Simulation summary

r2SCAN+rVV10 gives Zr2FeP2 in P63mc a largest atomic moment of 1.36 μB, a magnetisation of 0.00 T, a size of the spin polarisation at Fermi level of 0.0 % and a lead of parallel spins over the best other order of -26 meV per magnetic atom. r2SCAN meta-GGA gives HfCo3B in P4/mbm a formation energy of -0.37 eV per atom.